Task: estimate the DFT-HSE06 result for F on the C site in zinc-blende SiC (3C polytype, charge +2, spin 1/2, about C3v symmetry, nucleus: C with 4 Si at 1.88 to 1.89 Å, 6.56 Å from the atom with the most spin, mean of 3 alike) (remark: probably depends on the cell's size).
Answer: carbon-13 contact hyperfine coupling 10.3 MHz, dipolar ¹³C hyperfine coupling constant T (A∥ = a<sub>iso</sub> + 2T) 0.03 MHz, local spin population from Voronoi analysis 0.002 electrons and PAW-sphere s spin population of the atom 0.001 electrons

Task: estimate the DD-PBE0 on HSE06 geometries result for the O–vacancy pair in cubic C (Fd-3m, no. 227) (charge -1, spin 3/2, about Cs symmetry, nucleus: C with 4 C at 1.54 to 1.56 Å, 4.71 Å from the atom with the most spin, mean of 2 alike) (remark: the ground state is unsure).
Answer: carbon-13 contact hyperfine coupling 9.56 MHz, dipolar ¹³C hyperfine coupling constant T (A∥ = a<sub>iso</sub> + 2T) 1.28 MHz and local spin population from Voronoi analysis 0.029 electrons